DFT results

reaction Ru(Me-amd)2(CO)2* → Ru(CH3NC(CH2)NCH3)(Me-amd)(CO)2* + H* on Ru(10-11), Me-amd: N,N'-dimethylacetamidinate | harmonic transition-state theory on RPBE//rev-vdW-DF2 | base-10 logarithm of the forward reaction rate constant in s⁻¹ at 200 °C: 10.4 | base-10 logarithm of the forward reaction rate constant in s⁻¹ at 300 °C: 10.9 | base-10 logarithm of the forward reaction rate constant in s⁻¹ at 400 °C: 11.3 | log10 of the reverse rate coefficient in s⁻¹ per surface site at 300 °C, for unit coverages of the reacting species: 10.0 | log10 of the reactive sticking coefficient at 300 °C: -2.6
the reaction SiN(CH3)2* + H* → HN(CH3)2* + Si* on Si/Ti-terminated C54-TiSi2(131) (axes a < b < c) | harmonic transition-state theory on rev-vdW-DF2 (remark: this method missed its lab check on barriers) | log10 of the site-normalized forward rate constant in s⁻¹ at unit coverages, 200 °C: 2.4 | log10 of the site-normalized forward rate constant in s⁻¹ at unit coverages, 300 °C: 4.5 | log10 of the site-normalized forward rate constant in s⁻¹ at unit coverages, 400 °C: 5.9 | log10 of the reverse rate coefficient in s⁻¹ per surface site at 300 °C, for unit coverages of the reacting species: 3.4
conversion of adsorbed CH3CH2OH and adsorbed fluorine into adsorbed CH3CH2O and adsorbed HF on Ir(111) | harmonic transition-state theory on optB88-vdW//rev-vdW-DF2 (remark: the same calculation in rev-vdW-DF2 missed its lab check on barriers; a lower minimum lies just before the saddle) | log10 of the site-normalized forward rate constant in s⁻¹ at unit coverages, 200 °C: 12.6 | log10 of the site-normalized forward rate constant in s⁻¹ at unit coverages, 300 °C: 12.9 | log10 of the site-normalized forward rate constant in s⁻¹ at unit coverages, 400 °C: 13.1
the reaction SiCl3* → SiCl2* + Cl* on Si-terminated ZrSi2(021) (axes c < a < b) | harmonic transition-state theory on rev-vdW-DF2 (remark: this method missed its lab check on barriers; the barrier may be too low, as DFT didn't follow the whole path) | base-10 logarithm of the forward reaction rate constant in s⁻¹ at 200 °C: 9.2 | base-10 logarithm of the forward reaction rate constant in s⁻¹ at 300 °C: 9.7 | base-10 logarithm of the forward reaction rate constant in s⁻¹ at 400 °C: 10.1 | log10 of the reverse rate coefficient in s⁻¹ per surface site at 300 °C, for unit coverages of the reacting species: 3.9
the reaction cyclo[C(CH)CHCHCHCHCH]* → cyclo[C(C)CHCHCHCHCH]* + H* on Mo(110) | harmonic transition-state theory on r2SCAN+rVV10//rev-vdW-DF2 (remark: the same calculation in rev-vdW-DF2 missed its lab check on barriers) | base-10 logarithm of the forward reaction rate constant in s⁻¹ at 200 °C: 7.8 | base-10 logarithm of the forward reaction rate constant in s⁻¹ at 300 °C: 8.8 | base-10 logarithm of the forward reaction rate constant in s⁻¹ at 400 °C: 9.5 | log10 of the reverse rate coefficient in s⁻¹ per surface site at 300 °C, for unit coverages of the reacting species: 5.3
cyclo[CCCH2CHCCHCHCH2](ads) + O(ads) → cyclo[CCCH2CHCCCHCH2](ads) + OH(ads) on Rh(211) | harmonic transition-state theory on RPBE//rev-vdW-DF2 | log10 of the site-normalized forward rate constant in s⁻¹ at unit coverages, 200 °C: 0.2 | log10 of the site-normalized forward rate constant in s⁻¹ at unit coverages, 300 °C: 2.4 | log10 of the site-normalized forward rate constant in s⁻¹ at unit coverages, 400 °C: 4.0 | log10 of the reverse rate coefficient in s⁻¹ per surface site at 300 °C, for unit coverages of the reacting species: -1.4
the reaction Al(N(CH3)2)2Cl* → Al(N(CH3)2)2* + Cl* on Al-terminated γ-TiAl(110) | harmonic transition-state theory on r2SCAN+rVV10//rev-vdW-DF2 (remark: the same calculation in rev-vdW-DF2 missed its lab check on barriers; the slab's lower magnetic state isn't used) | base-10 logarithm of the forward reaction rate constant in s⁻¹ at 200 °C: 7.9 | base-10 logarithm of the forward reaction rate constant in s⁻¹ at 300 °C: 8.8 | base-10 logarithm of the forward reaction rate constant in s⁻¹ at 400 °C: 9.4 | log10 of the reverse rate coefficient in s⁻¹ per surface site at 300 °C, for unit coverages of the reacting species: 11.3 | log10 of the reactive sticking coefficient at 300 °C: 0.0
surface reaction CH3NH2_ads → CH3NH_ads + H_ads on single-crystal Ni(111) | harmonic transition-state theory on RPBE//rev-vdW-DF2 | base-10 logarithm of the forward reaction rate constant in s⁻¹ at 200 °C: -0.3 | base-10 logarithm of the forward reaction rate constant in s⁻¹ at 300 °C: 2.1 | base-10 logarithm of the forward reaction rate constant in s⁻¹ at 400 °C: 3.7 | log10 of the reverse rate coefficient in s⁻¹ per surface site at 300 °C, for unit coverages of the reacting species: 3.5 | log10 of the reactive sticking coefficient at 300 °C: -11.2
elementary step SiHBr* + * → SiH* + Br* on tetragonal MoSi2(112) with Si termination | harmonic transition-state theory on RPBE//rev-vdW-DF2 | base-10 logarithm of the forward reaction rate constant in s⁻¹ at 200 °C: 10.7 | base-10 logarithm of the forward reaction rate constant in s⁻¹ at 300 °C: 11.0 | base-10 logarithm of the forward reaction rate constant in s⁻¹ at 400 °C: 11.2
the reaction CH2CC* → CHCC* + H* on Si-terminated PtSi(011) (axes b < a < c) | harmonic transition-state theory on rev-vdW-DF2 (remark: this method missed its lab check on barriers; the barrier may be too low, as DFT didn't follow the whole path) | base-10 logarithm of the forward reaction rate constant in s⁻¹ at 200 °C: -3.8 | base-10 logarithm of the forward reaction rate constant in s⁻¹ at 300 °C: -0.9 | base-10 logarithm of the forward reaction rate constant in s⁻¹ at 400 °C: 1.2 | log10 of the reverse rate coefficient in s⁻¹ per surface site at 300 °C, for unit coverages of the reacting species: 4.5
the reaction CHCHO* → CHCO* + H* on Cu(111) | harmonic transition-state theory on optB88-vdW//rev-vdW-DF2 (remark: the same calculation in rev-vdW-DF2 missed its lab check on barriers) | base-10 logarithm of the forward reaction rate constant in s⁻¹ at 200 °C: 4.2 | base-10 logarithm of the forward reaction rate constant in s⁻¹ at 300 °C: 5.9 | base-10 logarithm of the forward reaction rate constant in s⁻¹ at 400 °C: 7.1 | log10 of the reverse rate coefficient in s⁻¹ per surface site at 300 °C, for unit coverages of the reacting species: 6.0